First-principles data

Ge3 P4 [No. 215] / r²SCAN / enthalpy of formation: 0.0 eV per atom
ScInO3 [R-3] / HSE / enthalpy of formation: -2.6 eV per atom
MgPdBi2 [P4/nmm] / r2SCAN+rVV10 / enthalpy of formation: -0.2 eV per atom
Bi1 Mg2 N1 [No. 63] / r²SCAN / enthalpy of formation: -0.5 eV per atom